Computed values

Compound; Case; Functional; Remark; NQCC C_Q for ¹⁷O [MHz]; EFG asymmetry parameter η
low-density amorphous structure of InGaZnO4 at 5.53 grams per cubic centimetre; O atom (bonded to 2 In and 1 Ga at 1.87 to 2.11 Å), quenched, defect-free, sample ID 4; r2SCAN; "such values missed their lab check; a learned potential made the glass"; 2.44; 0.86